r²SCAN+rVV10 and r²SCAN run on hydrohalite (NaCl·2H2O) finished: frequency ω of the strongest infrared-active mode = 3597 cm^-1, IIR of the strongest band = 620 km/mol, infrared intensity sum = 4597 km/mol, maximum polar-mode LO frequency ωLO = 3690 cm^-1
r²SCAN+rVV10 run on trigonal TiP2O6F2 (P-3) finished: one-dimensional r.m.s. amplitude of vibration of titanium atoms at 0 K = 0.042 Å, one-dimensional r.m.s. amplitude of vibration of phosphorus atoms at 0 K = 0.042 Å, one-dimensional r.m.s. amplitude of vibration of oxygen atoms at 0 K = 0.061 Å, one-dimensional r.m.s. amplitude of vibration of fluorine atoms at 0 K = 0.066 Å
r²SCAN and r²SCAN+rVV10 run on Cs2ZnCl4 (Pnma) finished: high-frequency relative permittivity = 2.64, ε_ion = 4.12, refractive index = 1.62, linear birefringence = 0.014, electronic zero-frequency reflectivity R(0) = 0.057, electronic polarisability = 18.9 Å³ per formula unit [observed: refractive index = 1.589 (at 589 nm, least principal value)]
r2SCAN run on hexagonal Na6MnS4 (P63mc), T/K = 300 finished: lattice thermal conductivity (κl) along [100] = 1.4 W m⁻¹ K⁻¹, lattice thermal conductivity along [010] = 1.4 W m⁻¹ K⁻¹, lattice thermal conductivity along the c axis = 1.6 W m⁻¹ K⁻¹